HgCdSSe (P3m1) by Stillinger-Weber (force field) (remark: without LO-TO splitting) => top zone-centre optical mode 344 cm-1
HfZrTa2Si4 (#47) by PET-MAD-S 1.6 (machine-learned potential) (remark: without LO-TO splitting) => top zone-centre optical mode 371 cm-1